Calculated properties

C vacancy near the interface of SiO2 on 4H-SiC(11-20), at a depth of 2.2 Å in the 4H-SiC from interface 2, site bound to 4 Si
functional: HSE06
remark: one site in one model; the defect moves or rebonds away from this site; this method missed its lab check
A_iso(C-13) at the site of maximum spin density, q = +1: 69.2 MHz